{"compound": "Ba2PdP2O8", "space_group": "C2/m", "method": "a model fitted to full electron-phonon transport (PBEsol, on bands fitted to HSE06's)", "remark": "not converged", "optimal orientation-averaged n-type S²σ from a model fitted to full e-ph matrix elements [μW/(cm K²)]": 2.4}
{"compound": "3R-copper indium oxide", "system": "carriers: electrons", "method": "a model fitted to full electron-phonon transport (PBEsol, on bands fitted to HSE06's)", "optimal orientation-averaged n-type S²σ from a model fitted to full e-ph matrix elements [μW/(cm K²)]": 6.5}